ZnInAlO4 [No. 74]
functional: DFT-LDA
calculated minimum direct band gap: 2.096 eV